DFT results

ordered In0.5Al0.5N (space group Pmc2_1)
functional: r²SCAN+rVV10 with independent particles and HSE06's gap
spread of the absorption onset energy E_onset between polarisations: 0.33 eV
high-frequency dielectric constant ε∞ in the independent-particle approximation: 5.10
linear absorption coefficient at a wavelength of 589 nm: 0.00 per μm

orthorhombic germanium(IV) sulfide, gap: HSE06, wavelength: 589, thickness: 500
functional: r²SCAN with independent particles and HSE06's gap
spread of the absorption onset energy E_onset between polarisations: 0.03 eV
linear absorption coefficient at a wavelength of 589 nm: 0.00 per μm
maximum theoretical power conversion efficiency (PCE) of a solar absorber layer 500 nm thick: 0.7 %
high-frequency dielectric constant ε∞ in the independent-particle approximation: 5.18
Abbe value: 17.5